orthorhombic SnAu2Ba2 [Immm, #71] / HSE06 / density of states within about 0.2 eV of the Fermi level 0.245 states/eV per atom